At the r2SCAN level, a 2D form of Se₄SnTi shows a work function Φ of 5.87 eV. According to r2SCAN, a 2D form of NbSe₄W has a work function Φ of 5.48 eV. According to PBEsol, a 2D form of MoReSe₄ (+2% in-plane biaxial strain) has a work function Φ of 4.36 eV. At the PBE level, a 2D form of HfSe₂Te₂Ti (uniaxial Δa/a0 = +1.5% at fixed transverse dimensions, with a the shortest lattice vector) (remark: doubtful) shows a work function Φ of 4.85 eV. At the PBE level, a 2D form of S₂Ta shows a work function Φ of 5.94 eV. At the HSE06 level, a sheet of SnZrSe2Te2 (remark: doubtful: this k-mesh is coarse for a metal) shows a work function Φ of 5.76 eV. According to PBEsol, a sheet of VCrCl6 (-0.5% uniaxial strain in its plane, at right angles to a shortest lattice vector) has a work function Φ of 5.76 eV. At the AM05 level, a 2D form of SrTe₆Zr (-0.75% in-plane biaxial strain) (remark: doubtful) shows a work function Φ of 4.34 eV.